Simulation summary

a photodiode's simulation (drift-diffusion, with HSE06's gap and AMSET on r2SCAN's bands) predicts that MgMo3S4 (space group P-1) (wavelength: 365, thickness: 1000, diameter: 30, bias: 2, gap: HSE06, bands: semilocal) has a photodiode cut-off frequency of 4.22 GHz, a photodiode quantum efficiency (QE) at 365 nm of 100 %, a bandwidth-efficiency product of 4.22 GHz and a saturation current density J_sat of 503.5 A/cm².
a photodiode's simulation (drift-diffusion, with HSE06's gap and AMSET on r2SCAN's bands) predicts that Pb2Ti3O8 (space group C2/m) (wavelength: 365, thickness: 1000, diameter: 30, bias: 2, gap: HSE06, bands: semilocal) has a photodiode cut-off frequency of 3.48 GHz, a photodiode quantum efficiency (QE) at 365 nm of 28 %, a bandwidth-efficiency product of 0.96 GHz and a saturation current density J_sat of 2677.1 A/cm².